Task: estimate the GGA-PBEsol result for Cs$_2$PbSe$_2$O$_8$ (#166).
Answer: effective mass of electrons 0.64 mₑ

Task: estimate the r²SCAN result for ScAgS$_2$ (#156).
Answer: effective mass of electrons 0.92 mₑ

Q: What does r²SCAN give for KNaBaSn (#216)?
A: The effective mass of electrons is 0.35 mₑ.

Q: What does MS2 give for PbCd3TeSSe2 (Cm)?
A: The effective mass of electrons is 0.32 mₑ.

Q: What does HSE give for AuAs$_3$O$_8$ (#12)?
A: The effective mass of electrons is 0.50 mₑ.

Task: estimate the HSE result for Ca$_2$AlTaO$_6$ (#225).
Answer: effective mass of electrons 0.75 mₑ

Task: estimate the HLE17 result for Mg$_3$ZnSi$_2$O$_8$ (#166).
Answer: effective mass of electrons 0.40 mₑ

Q: What does r²SCAN give for Ba$_3$SrCd$_2$Sb$_4$ (#8)?
A: The effective mass of electrons is 0.31 mₑ.

Q: What does HSE give for Mo$_3$Ge$_4$Si$_2$ (#21)?
A: The effective mass of electrons is 0.45 mₑ.

Task: estimate the r²SCAN result for LiHfPtAl (#216).
Answer: effective mass of electrons 1.66 mₑ

Task: estimate the r²SCAN result for CsTaAs$_2$ (#122) (remark: doubtful: the gap is so narrow that the bands may be inverted).
Answer: effective mass of electrons 0.36 mₑ

Task: estimate the HSE result for Mg$_3$ZnSeTe$_3$ (#6).
Answer: effective mass of electrons 0.18 mₑ